Computed values

In₂AlGaO₆ in R3 by PBE (remark: doubtful) -> hole eff. mass (directional harmonic avg.) 1.727 m0
InAl2GaO6 in Cm by PBEsol -> hole eff. mass (directional harmonic avg.) 3.175 m0, mixing enthalpy with respect to Cm InGa₃O₆ and Cm InAl₃O₆ 3.925 meV/atom
ZrSnGe₂O₈ in C222 by r2SCAN -> hole eff. mass (directional harmonic avg.) 3.363 m0
Bi₂Sb₄Se₆Te₃ in C2/m, isolated sheet, 2-layer by r2SCAN+D3(BJ) -> hole eff. mass (directional harmonic avg.) 2.093 m0
ordered WSe₁.₅Te₀.₅ in C2/m by PBE+D3(BJ) -> hole eff. mass (directional harmonic avg.) 0.976 m0
YAl3P4 in Cm by PBE -> hole eff. mass (directional harmonic avg.) 1.092 m0
ordered W₀.₅Mo₀.₅Te₂ in Pmma, isolated sheet, 2-layer by vdW-DF2 -> hole eff. mass (directional harmonic avg.) 1.819 m0
Ga₂AlAsSb₂ in Imm2 by LAK -> hole eff. mass (directional harmonic avg.) 0.140 m0
BaSrHf2O6 in Fm-3m by PBEsol (remark: doubtful) -> hole eff. mass (directional harmonic avg.) 1.211 m0
SnPtS2Se2 in C2/m by r2SCAN+rVV10+SOC -> hole eff. mass (directional harmonic avg.) 0.372 m0
3R-MoS2 in R3m, sheet, 2 layers by non-SCC DFTB+LJ (tight binding) -> hole eff. mass (directional harmonic avg.) 0.670 m0
Ti2N2O in Cmc21 by PBEsol (remark: doubtful) -> hole eff. mass (directional harmonic avg.) 1.781 m0
rucklidgeite (PbBi2Te4) in R-3m, sheet, 2 layers by r2SCAN+rVV10 -> hole eff. mass (directional harmonic avg.) 0.395 m0
ordered Ga₀.₅Al₀.₅Sb in Cm by LDA -> hole eff. mass (directional harmonic avg.) 0.060 m0
Ca₃CdC₄O₁₂ in P1̄ by r2SCAN (remark: doubtful) -> hole eff. mass (directional harmonic avg.) 4.449 m0
Bi2InSbTe6 in Pm by RPBE+D3 (remark: doubtful: the gap is so narrow that the bands may be inverted) -> hole eff. mass (directional harmonic avg.) 0.221 m0